Computed values

| Crystal | Symmetry | Theory | VB2–WB2 mixing energy (P6/mmm endmembers as reference) [meV per atom] |
|---|---|---|---|
| hexagonal V3WB8 | P6/mmm, No. 191 | RPA@r2SCAN | -7.790 |
| orthorhombic VWB4 | Pmmm, No. 47 | RPA@r2SCAN | -6.917 |